DFT results

| Compound | Space group | Case | Theory | Lowest optical phonon at the zone centre (negative if imaginary) [cm⁻¹] |
|---|---|---|---|---|
| cubic CaMgAgY | F-43m | [110] axis strained uniaxially by +3.6% | PET-OMat-S (machine-learned potential) | 54.54 |
| rhombohedral In5N4P | R3m | - | DFT (PBEsol) | 36.70 |